Simulation summary

Cd2SeSO8 (space group Amm2, #38), +0.8% biaxial strain in the (001) plane; PBE+D3(BJ); electron effective mass 0.41 electron masses
rubidium gold selenide RbAu3Se2 (space group P-3m1, #164), +2.4% biaxial strain in the (0001) plane; revPBE; electron effective mass 0.34 electron masses
half-Heusler HfNiSi; r²SCAN; electron effective mass 0.64 electron masses
nickel bismuth tin oxide NiBi2SnO6 (space group R3, #146); PBE; electron effective mass 1.08 electron masses
CsLaAu4O8 (space group I-4); PBE+D3; electron effective mass 1.53 electron masses
cubic perovskite CaSnO3 (space group Pm-3m, #221); PBEsol; electron effective mass 0.22 electron masses
AsI3 (space group R-3), -0.8% uniaxial strain along [1-100]; r²SCAN+D3(BJ); electron effective mass 0.69 electron masses
ilmenite-type MgGeO3 (space group R-3, #148); PBEsol; electron effective mass 0.33 electron masses
ordered SrZr0.5Ti0.5O3 (space group Amm2, #38), started as Amm2; LDA (remark: doubtful); electron effective mass 0.77 electron masses
ordered CdS0.5Se0.25Te0.25 (space group Cm, #8), -1% biaxial strain in the (001) plane; r²SCAN; electron effective mass 0.12 electron masses
strontium scandium niobium oxide Sr2ScNbO6 (space group C2/c, #15); vdW-DF-cx (remark: doubtful); electron effective mass 0.73 electron masses
hexagonal Gd2O3, +2% biaxial strain in the (0001) plane, other dimensions held; r²SCAN (remark: doubtful); electron effective mass 1.63 electron masses
ordered Sn0.5Ge0.25Si0.25O2 (space group Cmm2, #35); mBJ; electron effective mass 0.30 electron masses
Cs2LiAgCl4 (space group P4mm); PBEsol; electron effective mass 0.39 electron masses
elpasolite Cs2NaYCl6, on the lattice of Cs2NaLaCl6; optB88-vdW (remark: doubtful); electron effective mass 2.67 electron masses
hydrophilite (CaCl2); PBEsol; electron effective mass 0.89 electron masses